[HSE06+D3] (SOF3)(BF4) in R3m: E_f = -2.14 eV atom⁻¹
[r2SCAN+U] WO3 in I4_1md: E_f = -2.16 eV atom⁻¹; vs lab value: WO3 (P21/c): formation enthalpy = -201.45 kcal/mol (298 K, yellow form)
[r²SCAN] Gd9Ti6NbO28 in R-3m: E_f = -3.56 eV atom⁻¹
[r²SCAN] YAM (Y4Al2O9): E_f = -3.71 eV atom⁻¹